r2SCAN+U predicts that Ba2FeO4 [P21/c] has a formation energy from the elements of -2.41 eV atom⁻¹.